crystal; case; functional; remark; result
low-k OSG Si-O scission by 2 HF (aqueous, cluster model Si(CH3)3-OSiH3); 3 further explicit waters, etchant at 1 mol/L, its parts already together, direct path with no adduct; r2SCAN-D4/SMD//B3LYP-D4; this method missed its lab check; "Gibbs energy of activation at 25 °C taken as the largest increase from the reactants or any preceding minimum 84.5 kJ mol⁻¹; per-bond log10 TST rate (rate in s⁻¹) for 1 M preassociated etchant at T = 25 °C -2.0"
H3PO4-assisted Si(NH2)2(OH)-NH2 + H2O reaction (aqueous Si–N cleavage, silicon nitride cluster model); 3 further explicit waters, etchant at 1 mol/L, an alternative to the lowest path found, associative path; ωB97M-V/C-PCM//B3LYP-D4; "this method missed its lab check; ωB97M-V's Si-N barriers are far below those from measured etch rates"; Gibbs energy of activation at 25 °C taken as the largest increase from the reactants or any preceding minimum 31.9 kJ mol⁻¹
the aqueous cleavage of the Ge-O bond of GeCl3-OGeH3 (a cluster model of GeO2) by HF2⁻; 3 further explicit waters, etchant at 1 mol/L, an alternative to the lowest path found, associative path; r2SCAN-D4/SMD//B3LYP-D4; "this method missed its lab check; rough, as a constrained structure stands in for a saddle"; Gibbs energy of activation at 25 °C taken as the largest increase from the reactants or any preceding minimum 41.8 kJ mol⁻¹
the aqueous cleavage of the Si-O bond of Si((CH2)3NH2)(OH)2-OSiH3 (a cluster model of a low-k film or a silane's monolayer) by OH⁻; 3 further explicit waters, etchant at 1 mol/L, associative path; LC-ωPBE-D3(BJ)/SMD//B3LYP-D4; this method missed its lab check; "Gibbs energy of activation at 25 °C taken as the largest increase from the reactants or any preceding minimum 67.1 kJ mol⁻¹; log10(k_Eyring/s⁻¹) per bond at 25 °C with 1 mol/L etchant 1.0"
aqueous-phase hydrolysis of the Si-O linkage by H3O⁺ in the Si(OH)3-OSi(OH)3 cluster representing SiO2; no further explicit waters, etchant at 1 mol/L, associative path; PBE0-D3(BJ)/SMD//B3LYP-D4; "this method missed its lab check; with so few waters the separated reactants lie too high, so the etchant seems too reactive"; "Gibbs energy of activation at 25 °C taken as the largest increase from the reactants or any preceding minimum 98.1 kJ mol⁻¹; log10(k_Eyring/s⁻¹) per bond at 25 °C with 1 mol/L etchant -4.4"
aqueous cleavage of the Si-Si bond of SiH(OH)-SiH2 in the ring SiH(OH)(SiH2)3 (a cluster model of amorphous silicon) by F⁻; 3 further explicit waters, etchant at 1 mol/L, associative path; PBE0-D3(BJ)/SMD//B3LYP-D4; this method missed its lab check; "Gibbs energy of activation at 25 °C taken as the largest increase from the reactants or any preceding minimum 41.8 kJ mol⁻¹; log10(k_Eyring/s⁻¹) per bond at 25 °C with 1 mol/L etchant 5.5"
aqueous-phase Si–O bond scission in the SiO2 cluster model SiF3-OSiH3 by HF in the presence of acetic acid; 3 further explicit waters, etchant at 1 mol/L, its parts already together, an alternative to the lowest path found, associative path; ωB97M-V/C-PCM//B3LYP-D4; this method missed its lab check; Gibbs energy of activation at 25 °C taken as the largest increase from the reactants or any preceding minimum 38.7 kJ mol⁻¹
aqueous cleavage of the Si-O bond of Si(OH)2(O⁻)-OSiH3 (a cluster model of SiO2 in an alkali) by water (helped by H3PO4); 3 further explicit waters, etchant at 1 mol/L, associative path; ωB97M-V/SMD//B3LYP-D4; this method missed its lab check; "Gibbs energy of activation at 25 °C taken as the largest increase from the reactants or any preceding minimum 56.6 kJ mol⁻¹; log10(k_Eyring/s⁻¹) per bond at 25 °C with 1 mol/L etchant 2.9"
the aqueous cleavage of the Hf-O bond of Hf(OH)3-OHf(OH)3 (a cluster model of HfO2) by H2O2 (keeping its O-O bond); 3 further explicit waters, etchant at 1 mol/L, an alternative to the lowest path found, a path on which the metal first binds the new group; PBE0-D3(BJ)/SMD//B3LYP-D4; "this method missed its lab check; the metal has fewer neighbors than in many solids, so may react far more easily than its film; the metal may hold too few waters; ωB97M-V's barriers on metals are below measured ones; forms with a further bridge, which can be much lower, were left out"; Gibbs energy of activation at 25 °C taken as the largest increase from the reactants or any preceding minimum 56.7 kJ mol⁻¹
aqueous cleavage of the B-O bond of B(OH)2-OSi(OH)3 (a cluster model of borosilicate glass) by HF2⁻ with NH4⁺; 3 further explicit waters, etchant at 1 mol/L, its parts already together, associative path; r2SCAN-D4/SMD//B3LYP-D4; this method missed its lab check; "Gibbs energy of activation at 25 °C taken as the largest increase from the reactants or any preceding minimum 31.0 kJ mol⁻¹; per-bond log10 TST rate (rate in s⁻¹) for 1 M preassociated etchant at T = 25 °C 7.4"
the aqueous cleavage of the Ge-O bond of Ge(OGeH3)(OH)2-OGeH3 (a cluster model of GeO2) by F⁻; 3 further explicit waters, etchant at 1 mol/L, associative path; ωB97M-V/C-PCM//B3LYP-D4; this method missed its lab check; "Gibbs energy of activation at 25 °C taken as the largest increase from the reactants or any preceding minimum 60.8 kJ mol⁻¹; log10(k_Eyring/s⁻¹) per bond at 25 °C with 1 mol/L etchant 2.1"
the aqueous cleavage of the Si-N bond of Si(NH2)(OH)2-NH2 (a cluster model of silicon nitride) by F⁻; 3 further explicit waters, etchant at 1 mol/L, associative path; ωB97M-V/SMD//B3LYP-D4; "this method missed its lab check; ωB97M-V's Si-N barriers are far below those from measured etch rates"; "Gibbs energy of activation at 25 °C taken as the largest increase from the reactants or any preceding minimum 58.7 kJ mol⁻¹; log10(k_Eyring/s⁻¹) per bond at 25 °C with 1 mol/L etchant 2.5; Eyring log(k_2/M⁻¹ s⁻¹) per bond at 25 °C and infinite dilution 2.5"
Si-N cleavage reaction in the SiN_x wet etch by aqueous HF (model cluster Si(NHSiH3)F2-NHSiH3); 3 further explicit waters, etchant at 1 mol/L, an alternative to the lowest path found, associative path; PBE0-D3(BJ)/SMD//B3LYP-D4; "this method missed its lab check; ωB97M-V's Si-N barriers are far below those from measured etch rates"; Gibbs energy of activation at 25 °C taken as the largest increase from the reactants or any preceding minimum 42.9 kJ mol⁻¹
aqueous-phase Si–O bond scission in the SiO2 model cluster Si(OH)2F-OSi(OH)3 by H2O with the assistance of H2PO4⁻; 3 further explicit waters, etchant at 1 mol/L, an alternative to the lowest path found, associative path; r2SCAN-D4/SMD//B3LYP-D4; this method missed its lab check; Gibbs energy of activation at 25 °C taken as the largest increase from the reactants or any preceding minimum 61.3 kJ mol⁻¹
wet-etch step in which HF and H3O⁺ in water jointly break the Si-N bond of the SiCN cluster model Si(NH2)3-NHSi(CH3)3; 3 further explicit waters, etchant at 1 mol/L, its parts already together, an alternative to the lowest path found, associative path; ωB97M-V/SMD//B3LYP-D4; "this method missed its lab check; ωB97M-V's Si-N barriers are far below those from measured etch rates"; Gibbs energy of activation at 25 °C taken as the largest increase from the reactants or any preceding minimum 56.2 kJ mol⁻¹
the aqueous cleavage of the Ge-Si bond of GeH(GeH3)(SiH3)-SiH3 (a cluster model of SiGe) by F⁻; 3 further explicit waters, etchant at 1 mol/L, an alternative to the lowest path found, direct path with no adduct; ωB97M-V/C-PCM//B3LYP-D4; "this method missed its lab check; rough, as a constrained structure stands in for a saddle; ωB97M-V's barriers for Ge and SiGe are far above those from measured etch rates"; Gibbs energy of activation at 25 °C taken as the largest increase from the reactants or any preceding minimum 175.6 kJ mol⁻¹